Simulation summary

[r²SCAN-D4//PBE0-D3(BJ)] gas-phase reaction AlH2(iPr-amd) → AlH(CH3CH(CH3)NC(CH2)NCH(CH3)CH3) + H2, iPr-amd: N,N'-diisopropylacetamidinate (remark: not checked against measurements): reaction enthalpy at 298 K = 160.0 kJ/mol
[PBE0-D3(BJ)//ωB97X-D3(BJ)] the gas-phase protolysis MoOCl4 + (CH3)3CNH2 → MoO((CH3)3CNH)Cl3 + HCl (remark: the same calculation in ωB97M-V missed its lab check on transition metals' reaction enthalpies): reaction enthalpy at 298 K = -30.0 kJ/mol
[CCSD(T)//ωB97X-D3(BJ)] gas-phase H2O activation by Rh(CH2CHCH2)(CO) through oxidative addition to yield RhH(CH2CHCH2)(OH)(CO) (remark: the same calculation in ωB97M-V missed its lab check on transition metals' reaction enthalpies): reaction enthalpy at 298 K = 10.7 kJ/mol
[CCSD(T)//ωB97X-D3(BJ)] gas-phase formation of BHCl2 and Al(CH3)2Cl from BCl3 and AlH(CH3)2 via ligand exchange (remark: not checked against measurements): reaction enthalpy at 298 K = -101.9 kJ/mol
[PBE0-D3(BJ)] the gas-phase reaction Al(C2H5)2(MeCp) → Al(MeCp) + CH3CH2CH2CH3 (remark: not checked against measurements): reaction enthalpy at 298 K = 20.5 kJ/mol, reaction entropy at 298 K and 1 bar = 147 J/(mol K)
[ωB97M(2)//PBE0-D3(BJ)] the gas-phase reaction CH3N(CH3)CH2CHCH2 → N(CH3)2 + CH2CHCH2 (remark: not checked against measurements): reaction enthalpy at 298 K = 277.0 kJ/mol
[rev-vdW-DF2//PBE0-D3(BJ)] gas-phase reaction Rh(MeCp)(chd) → Rh(chd) + MeCp, chd: 1,3-cyclohexadiene (remark: not checked against measurements; a structure keeps a stray imaginary mode): reaction enthalpy at 298 K = 437.8 kJ/mol
[ωB97M-V//PBE0-D3(BJ)] gas-phase reaction SiH3N(CH3)2 → SiH3NCH3 + CH3 (remark: not checked against measurements): reaction enthalpy at 298 K = 355.2 kJ/mol
[CCSD(T)//ωB97X-D3(BJ)] protolytic elimination of H2 from SiHCl3 + HI to form SiCl3I in the gas phase: reaction enthalpy at 298 K = -54.2 kJ/mol
[optB88-vdW//PBE0-D3(BJ)] gas-phase reaction CH3CH(CH3)NC(CH3)NC(CH3)CH3 → CH3CHNC(CH3)NC(CH3)CH3 + CH3 (remark: not checked against measurements): reaction enthalpy at 298 K = 283.6 kJ/mol
[r²SCAN-D4//PBE0-D3(BJ)] gas-phase reaction B(NEtMe)3 + HF → BF(NEtMe)2 + HNEtMe (remark: not checked against measurements): reaction enthalpy at 298 K = -69.2 kJ/mol
[ωB97M-V//PBE0-D3(BJ)] the gas-phase reaction Al(MeCp)Cl2 → AlHCl2 + cyclo[C(CH2)CHCHCHCH] (remark: not checked against measurements): reaction enthalpy at 298 K = 210.9 kJ/mol